First-principles data

compound  symmetry  case  functional  remark  result  lab value
hexagonal Li3As  P63/mmc, #194  -  HSE06@PBE  -  calculated bandgap 1.18 eV  -
SnTiS4  P3m1  -  PBE+D3(BJ)  doubtful  hole effective mass (harmonic mean over directions) 0.748 m0  -
Ga3InAlN5  Cm  -  DFT-PBE  -  average volume per atom 10.8 Å^3/atom  -
zinc-blende GaAs  -  -  GW (G₀W₀@PBE)  -  calculated smallest direct gap 1.322 eV  band gap = 1.4 eV (300 K)
trigonal TiCrAlC  P3m1, #156  -  DFT-PBEsol  -  density of electronic states g(E) within roughly 0.4 eV on either side of the Fermi level 0.616 states/eV per atom  -
NbP  P63/mmc  -  PET-MAD-S 1.6 (machine-learned potential)  doubtful: it relaxed to a cell whose proportions differ from the given one's by over 8%  enthalpy of formation -0.71 eV per atom  -
hexagonal RuTiSn  P63/mmc, #194  -  DFT-PBEsol  -  density of electronic states g(E) within roughly 0.2 eV on either side of the Fermi level 0.678 states/eV per atom  -
hexagonal Hf7V  P-6m2, #187  (0001) plane strained biaxially by +2%, remaining dimensions unchanged  DFT-PBEsol  doubtful  mean NN distance 3.001 Å; minimum first-shell coordination distance d_min of V 2.811 Å; longest V bond length in the first coordination shell 3.205 Å  -
hexagonal Y2ZrN2S2  P-6m2, #187  -  DFT-PBE  -  enthalpy of formation -1.47 eV per atom  -
rhombohedral AgNaCl2  R-3m, #166  -  PET-MAD-S 1.6 (machine-learned potential)  without LO-TO splitting  highest Γ-point phonon frequency 185 cm^-1  -
orthorhombic K2TaNbO6  Amm2, #38  -  SevenNet-0 (machine-learned potential)  -  enthalpy of formation -2.43 eV per atom  -
tetragonal ordered AuBr0.5Cl0.5  I41md, #109  -  r2SCAN+D3(BJ)-ATM  -  lowest zone-center optical phonon frequency (negative if imaginary) 27.59 cm^-1; average high-frequency dielectric constant 5.072; directionally averaged long-wavelength refractive index 2.252  -